DFT results

Crystal, System, Functional, Remark, H − H(separated reactants) at 298 K [kJ mol⁻¹]
exit-channel complex of the gas-phase Ti(CH3)2Br2 + Al(CH3)3 → Ti(CH3)3Br + Al(CH3)2Br ligand exchange, spin singlet, ωB97M-V//ωB97X-D3(BJ), not checked against measurements, -55.3
reactant complex (RC) for the ligand-exchange reaction BCl(CH3)2 + Al(CH3)3 → B(CH3)3 + Al(CH3)2Cl in the gas phase, spin singlet, r²SCAN-D4//ωB97X-D3(BJ), not checked against measurements, -30.2
intermediate in the gas-phase exchange of ligands between HfF4 and SnCl4 to give HfClF3 and SnCl3F, "in the singlet state, with the new bonds and those yet to be cleaved", PW6B95-D3(BJ)//ωB97X-D3(BJ), not checked against measurements, -29.4
the reactant complex of the gas-phase abstraction Rh(C2H4)2(acac) + NH2 → Rh(CH3C(O)CHC(CH2)O)(C2H4)2 + NH3, doublet; acac: acetylacetonate, PBE0-D3(BJ)//ωB97X-D3(BJ), not checked against measurements, -46.3
reactant complex (RC) for the ligand-exchange reaction W(CH3)3F3 + Al(CH3)3 → W(CH3)4F2 + Al(CH3)2F in the gas phase, spin singlet, ωB97M-V//ωB97X-D3(BJ), not checked against measurements, -56.9
the reactant complex of the gas-phase protolysis Ir(acac)(cod) + HCOOH → Ir(HCOO)(cod) + Hacac, "singlet; Hacac: acetylacetone (enol), acac: acetylacetonate, cod: 1,5-cyclooctadiene", PW6B95-D3(BJ)//ωB97X-D3(BJ), not checked against measurements, -34.6
product complex of the gas-phase ligand exchange Ir(Me-amd)(CO)2 + SiH2Cl2 → IrCl(CO)2 + SiH2ClN(C(CH3)(NCH3))(CH3), "singlet; Me-amd: N,N'-dimethylacetamidinate", r²SCAN-D4//ωB97X-D3(BJ), not checked against measurements, -73.3
reactant complex of the gas-phase ligand exchange W((CH3)3CN)2(N(CH3)2)2 + SiH2Cl2 → W((CH3)3CN)2(N(CH3)2)Cl + SiH2ClN(CH3)2, spin singlet, ωB97M-V//ωB97X-D3(BJ), not checked against measurements, -24.3
product complex of the gas-phase ligand exchange Rh(acac)(cod) + Al(CH3)2Cl → Rh(cod)Cl + Al(acac)(CH3)2, "singlet; acac: acetylacetonate, cod: 1,5-cyclooctadiene", ωB97M-V//ωB97X-D3(BJ), not checked against measurements, -151.8
intermediate in the gas-phase exchange of ligands between NbI5 and TiCl4 to give NbClI4 and TiCl3I, "in the singlet state, with the new bonds and those yet to be cleaved", r²SCAN-D4//ωB97X-D3(BJ), not checked against measurements, 0.3
reactant complex of the gas-phase ligand exchange Rh(hfac)(CO)2 + AlH(CH3)2 → RhH(CO)2 + Al(hfac)(CH3)2, singlet; hfac: hexafluoroacetylacetonate, ωB97M-V//ωB97X-D3(BJ), not checked against measurements, -82.9
the reactant complex of the gas-phase oxidative addition RuCl2(CO)2 + SiH2Cl2 → Ru(SiH2Cl)Cl3(CO)2, singlet, PBE0-D3(BJ)//ωB97X-D3(BJ), not checked against measurements, -57.9
encounter complex in the gas-phase protolytic reaction of Al(NH2)F2 with NH3 yielding Al(NH2)2F and HF, spin singlet, ωB97M-V//ωB97X-D3(BJ), not checked against measurements, -130.6
entrance complex for the W(CH2)(CH3)5 + H2O abstraction channel of the gas-phase W(CH3)6 + OH reaction, 2S+1 = 2, r²SCAN-D4//ωB97X-D3(BJ), not checked against measurements, -9.5
encounter complex in the gas-phase protolytic reaction of Ta(CH3)3(OH)Cl with H2O yielding Ta(CH3)3(OH)2 and HCl, spin singlet, ωB97M-V//ωB97X-D3(BJ), not checked against measurements, -26.8
reactant-complex minimum on the gas-phase potential energy surface for the silylation InF3 + Si2Cl6 → In(SiCl3)F2 + SiCl3F, spin singlet, PW6B95-D3(BJ)//ωB97X-D3(BJ), not checked against measurements, -57.4
the product complex of the gas-phase ligand exchange SiH2Br2 + AlH3 → SiH3Br + AlH2Br, singlet, PW6B95-D3(BJ)//ωB97X-D3(BJ), not checked against measurements, -115.3
product complex of the gas-phase ligand exchange Ta((CH3)3CN)(N(CH3)2)3 + SiH2Cl2 → Ta((CH3)3CN)(N(CH3)2)2Cl + SiH2ClN(CH3)2, spin singlet, r²SCAN-D4//ωB97X-D3(BJ), not checked against measurements, -129.2
product complex of the gas-phase abstraction Rh(EtCp)(chd) + F → Rh(cyclo[CH2CHCHCHCHCH])(EtCp) + HF, "doublet; chd: 1,3-cyclohexadiene", r²SCAN-D4//ωB97X-D3(BJ), not checked against measurements, -258.8
product complex of the gas-phase protolysis InCp + CH3SH → In(CH3S) + CpH, spin singlet, PW6B95-D3(BJ)//ωB97X-D3(BJ), not checked against measurements, 22.3
an intermediate of the gas-phase ligand exchange AlF3 + Al(N(CH3)2)3 → Al(N(CH3)2)F2 + Al(N(CH3)2)2F, "singlet, with both the old and the new bonds", PBE0-D3(BJ)//ωB97X-D3(BJ), not checked against measurements, -238.2
reactant complex (RC) for the ligand-exchange reaction WH2Br3 + SiH4 → WH3Br2 + SiH3Br in the gas phase, 2S+1 = 2, ωB97M-V//ωB97X-D3(BJ), not checked against measurements; strong spin-orbit coupling is left out, -14.3
encounter complex in the gas-phase protolytic reaction of Ru(NH2)2F3 with NH3 yielding Ru(NH2)3F2 and HF, 2S+1 = 2, r²SCAN-D4//ωB97X-D3(BJ), not checked against measurements, -63.9
reactant complex (RC) for the ligand-exchange reaction WH3Br2 + AlH3 → WH4Br + AlH2Br in the gas phase, 2S+1 = 2, PW6B95-D3(BJ)//ωB97X-D3(BJ), not checked against measurements; strong spin-orbit coupling is left out, -162.7
an intermediate of the gas-phase ligand exchange Sc(Me-amd)Cp2 + BH3 → ScHCp2 + BH2N(C(CH3)(NCH3))(CH3), "singlet, with both the old and the new bonds; Me-amd: N,N'-dimethylacetamidinate", ωB97M-V//ωB97X-D3(BJ), not checked against measurements, -155.4
exit-channel complex of the gas-phase SnHCl + AlH3 → SnH2 + AlH2Cl ligand exchange, spin singlet, PW6B95-D3(BJ)//ωB97X-D3(BJ), not checked against measurements, -175.7
an intermediate of the gas-phase ligand exchange Mo(CH2CHCH2)Cp(CO)2 + Al(CH3)2Cl → MoCpCl(CO)2 + Al(CH2CHCH2)(CH3)2, "singlet, with both the old and the new bonds", PBE0-D3(BJ)//ωB97X-D3(BJ), not checked against measurements, 11.3
product complex (PC) for the silylation Co(CH2CHCH2)(CO)3(g) + SiHCl3(g) → Co(SiCl3)(CO)3(g) + CH3CHCH2(g), spin singlet, PW6B95-D3(BJ)//ωB97X-D3(BJ), not checked against measurements, -80.3
the reactant complex of the gas-phase protolysis Al(CH3O)F2 + CH3OH → Al(CH3O)2F + HF, singlet, ωB97M-V//ωB97X-D3(BJ), not checked against measurements, -126.0
reactant complex (RC) for the ligand-exchange reaction ScHBr2 + BH3 → ScH2Br + BH2Br in the gas phase, spin singlet, r²SCAN-D4//ωB97X-D3(BJ), not checked against measurements, -255.5
product complex of the gas-phase ligand exchange Rh(acac)(cod) + AlI3 → Rh(cod)I + Al(acac)I2, "singlet; acac: acetylacetonate, cod: 1,5-cyclooctadiene", r²SCAN-D4//ωB97X-D3(BJ), not checked against measurements, -213.4
the product complex of the gas-phase ligand exchange WBr5 + Al(CH3)3 → W(CH3)Br4 + Al(CH3)2Br, doublet, r²SCAN-D4//ωB97X-D3(BJ), not checked against measurements; strong spin-orbit coupling is left out, -131.6